Crystal & Space group & System & Functional & Remark & Result \\
\hline
ordered Ta0.5Nb0.5N & #187 & - & r2SCAN+SOC & - & density of states within about 0.2 eV of the Fermi energy 0.166 states/eV per atom; ⟨vF⟩ 4.549 10⁵ m/s \\
Mo4GaS8(001) surface & #216 & slab thickness = 14.7 Å & PBE & - & density of states within about 0.2 eV of the Fermi energy 0.435 states/eV per atom; spin polarization near the Fermi level -18.94 %; largest single-site spin moment (m_max) 0.133 Bohr magnetons \\
ZrCrCN & P3m1 & - & r2SCAN & - & density of states within about 0.2 eV of the Fermi energy 0.577 states/eV per atom; ⟨vF⟩ 2.889 10⁵ m/s; spin polarization near the Fermi level 51.75 %; largest single-site spin moment (m_max) 1.982 Bohr magnetons \\
TaTe4 & - & (110) slab, thickness ≈ 9 Å, S substituted for the outermost Te & MS2 & - & density of states within about 0.2 eV of the Fermi energy 0.444 states/eV per atom \\
rutile VO2 & P42/mnm & (100) surface, 11.3 Å film & PBEsol & - & density of states within about 0.2 eV of the Fermi energy 0.479 states/eV per atom; spin polarization near the Fermi level 78.96 %; largest single-site spin moment (m_max) 1.265 Bohr magnetons \\
ordered Nb0.5Ta0.5Si(010) surface & #38 & slab thickness = 9.8 Å & PBE & - & density of states within about 0.2 eV of the Fermi energy 0.510 states/eV per atom \\
MnFe2(0001) surface & #164 & slab thickness = 7.1 Å & PBEsol & doubtful & density of states within about 0.2 eV of the Fermi energy 1.296 states/eV per atom; spin polarization near the Fermi level -10.70 %; largest single-site spin moment (m_max) 2.696 Bohr magnetons \\
HfTaSi2 & R-3m & (11-20) surface, 3.7 Å film & PBE & - & density of states within about 0.2 eV of the Fermi energy 0.475 states/eV per atom \\
A7 Sb & - & - & r2SCAN & - & density of states within about 0.2 eV of the Fermi energy 0.053 states/eV per atom \\
ordered Sn0.5Ge0.5(0001) surface & #166 & hydrogen-terminated film, 14.4 Å thick & PBE & doubtful & density of states within about 0.2 eV of the Fermi energy 0.031 states/eV per atom \\
TiNiAl4 & #38 & - & rSCAN & - & density of states within about 0.2 eV of the Fermi energy 0.490 states/eV per atom \\
L12 ZrIr3(111) surface & #221 & slab thickness = 13.8 Å & BLYP & - & density of states within about 0.2 eV of the Fermi energy 0.944 states/eV per atom \\
HfNbCN(11-20) surface & #160 & slab thickness = 9.6 Å & PBE & doubtful & density of states within about 0.2 eV of the Fermi energy 0.293 states/eV per atom \\
RuNi2Si6(100) surface & #139 & slab thickness = 3.9 Å & PBEsol & - & density of states within about 0.2 eV of the Fermi energy 0.456 states/eV per atom \\
Cr & - & (001) slab, thickness ≈ 10 Å, Mn substituted for the outermost Cr & WC & doubtful & density of states within about 0.2 eV of the Fermi energy 0.636 states/eV per atom; spin polarization near the Fermi level 1.24 %; largest single-site spin moment (m_max) 3.062 Bohr magnetons \\
HfSnS3Se & Cm & - & PBE+D3(BJ) & doubtful & density of states within about 0.2 eV of the Fermi energy 0.099 states/eV per atom \\
ordered Hf0.5Zr0.5STe & #6 & freestanding sheet, 2-layer-thick film & LDA (VWN) & doubtful: the k-mesh, or the interpolation on it, may be too coarse & density of states within about 0.2 eV of the Fermi energy 0.214 states/eV per atom \\
CuO & P42/mmc & (101) surface, 10.1 Å film & PBEsol & - & density of states within about 0.2 eV of the Fermi energy 0.594 states/eV per atom \\
NbAl12(001) surface & #204 & slab thickness = 11.4 Å & PBE & - & density of states within about 0.2 eV of the Fermi energy 0.430 states/eV per atom \\
CuSe2 & Pnnm & - & PBEsol & - & density of states within about 0.2 eV of the Fermi energy 0.483 states/eV per atom \\
WMo4 & C2/m & (100) surface, 12.9 Å film & PBE & - & density of states within about 0.2 eV of the Fermi energy 0.736 states/eV per atom \\
Ni2Ag3 & - & (100) film, about 8 Å thick & PBE & doubtful & density of states within about 0.2 eV of the Fermi energy 0.884 states/eV per atom; spin polarization near the Fermi level -26.33 % \\
YNbPd & #107 & - & PBEsol & - & density of states within about 0.2 eV of the Fermi energy 0.904 states/eV per atom; ⟨vF⟩ 2.583 10⁵ m/s; GH 36.10 GPa; VRH-averaged elastic modulus E 95.48 GPa; elastic stiffness coefficient c11 126.4 GPa; elastic stiffness coefficient c12 60.33 GPa \\
Rh(311) surface & - & slab thickness = 8.0 Å & PBEsol & - & density of states within about 0.2 eV of the Fermi energy 1.718 states/eV per atom \\